compound	functional	remark	result
AlOCl bilayer	r2SCAN+rVV10	this method failed a lab check: normal stiffness	normal stiffness 47.6 GPa/nm
SiGe (110) [F-43m]/CeO2 (110) [Fm-3m] interface	r2SCAN+rVV10 with HSE06 band edges	-	valence offset (film less substrate) 2.70 eV; conduction offset (film less substrate) 0.23 eV
Cc Cu2GeS3(010) on C2/c Lu2SiO5(20-1)	r2SCAN+rVV10 with HSE06 band edges	-	valence offset (film less substrate) 3.44 eV; conduction offset (film less substrate) -1.85 eV
Nb3Ga/ZnS (110) contact	r2SCAN	-	interface energy 0.45 J/m²
ReSi/Si (111) contact, with segregated Pt	r2SCAN with HSE06 band edges	this method failed its lab check	electron barrier 0.73 eV; hole barrier 0.39 eV
Bi2Se3O10 (110) [C2/c]/SnSb2Te4 (0001) [R-3m] interface	r2SCAN+rVV10 with HSE06 band edges	-	valence offset (film less substrate) -2.82 eV
P21 HfZrO4(001) [ferroelectric hafnia (100)] on Cmcm Ca3VN3(100)	r2SCAN+rVV10 with HSE06 band edges	-	valence offset (film less substrate) -4.42 eV; conduction offset (film less substrate) -0.61 eV
Zn3Mo2O9 (001) [P21/m]/K2PtCl4 (100) [P4/mmm] interface	r2SCAN+rVV10 with HSE06 band edges	-	valence offset (film less substrate) -0.93 eV; conduction offset (film less substrate) 0.40 eV
Ti3Pt5/AlN (000-1) contact	r2SCAN	-	interface energy 2.25 J/m²
crystalline TaTiC2/a-Al2O3 stack, interfacial oxygen 2 nm⁻²	r2SCAN	a learned potential made the glass	work function of the parted electrode 5.859 eV; unrelaxed work of separation 3.045 J/m²
1L-HfS2/1L-ZrS2	r2SCAN+rVV10	-	binding energy 13.67 meV/Å²; spacing 3.305 Å; interface dipole -0.023 eV
SrO-terminated cubic perovskite-structured SrTiO3 (001)/Pt (111) interface	r2SCAN+rVV10	-	spacing 2.42 Å
P-3m1 PtSe2(0001) on R-3m AgScO2(01-12)	r2SCAN+rVV10	-	shortest distance across 2.93 Å; interface dipole 0.17 eV
P4/nmm HfSiS(001) on P-4m2 CdZnTe2(100) [zincblende (110)]	r2SCAN+rVV10	this method failed a lab check: work of separation	work of separation 0.25 J/m²
largely disordered HfLu on amorphous HfO2 with 7 O/nm² between them	r2SCAN with HSE06 band edges	a learned potential made the glass; doubtful	hole barrier 4.67 eV
MoTe2 (0001) [P63/mmc] on top of Al2TiO5 (010) [Cmcm]	r2SCAN+rVV10	-	work of separation 0.37 J/m²; shortest distance across 3.09 Å; interface dipole -0.23 eV
X1 oxyorthosilicate-structured La2SiO5 (100)/TiN (001) interface	r2SCAN+rVV10 with HSE06 band edges	-	electron barrier 1.75 eV
interface of β-Ga2O3 with β-Al0.25In0.25Ga1.5O3, (001) orientation, at the in-plane lattice constant of β-Ga2O3	a dielectric-dependent hybrid with spin–orbit coupling	-	electron barrier from the first layer into the second 0.003 eV; calculated first layer's gap 5.041 eV; calculated second layer's gap 5.036 eV
MnPt (110) [P4/mmm] on top of TaSe3 (10-1) [P21/m]	r2SCAN+rVV10	-	work of separation 0.92 J/m²; shortest distance across 2.52 Å; contact potential -0.68 eV
TiAl-terminated antiperovskite-structured Ti3AlN (001)/Ag (111) interface	r2SCAN+rVV10	-	work of separation 2.50 J/m²; work of adhesion (at most twice the metal's surface energy) 2.48 J/m²; contact angle 0 degrees; spacing 2.34 Å
Ru2Si (010) [Pnma] on top of Ba4As2O (001) [I4/mmm]	r2SCAN+rVV10	this method failed a lab check: work of separation	work of separation 1.19 J/m²
I4/m Zr5Te4(110) on P-3m1 Mg3Sb2(0001)	r2SCAN+rVV10	this method failed a lab check: work of separation	work of separation 0.69 J/m²
amorphous Si0.8La0.2O1.16N0.5 on GaN	dielectric-dependent PBE0	a learned potential made the glass	calculated insulator gap 6.076 eV
Sc3RuC4/InAlAs2 (001) contact	r2SCAN	-	interface energy -0.16 J/m²